Computed values

MgMn2Cl6 (space group Pnnm) | r²SCAN+U | largest atomic moment: 4.50 μB | magnetisation: 0.00 T | lead of parallel spins over the best other order: -15 meV per magnetic atom
CrNiRh (space group Imm2) | r²SCAN | largest atomic moment: 2.50 μB | magnetisation: 0.00 T | size of the spin polarisation at Fermi level: 0.0 % | lead of parallel spins over the best other order: -188 meV per magnetic atom
ZnMn2S3 (space group Cm) | r²SCAN+rVV10 | largest atomic moment: 4.16 μB | magnetisation: 0.00 T | lead of parallel spins over the best other order: -148 meV per magnetic atom
double perovskite Sr2FeIrO6 (space group C2/m) | HSE06 | largest atomic moment: 3.97 μB | magnetisation: 0.00 T